Simulation summary

Compound  Space group  Functional  E_f [eV per atom]
SrGeO3  Pm-3m  r²SCAN  -2.48